DFT results

According to r²SCAN, K3BiF6 (Fm-3m, no. 225) has a volume of 21.1 Å³ per atom. According to r²SCAN, KLiO (P4/nmm, no. 129) has a volume of 12.9 Å³ per atom.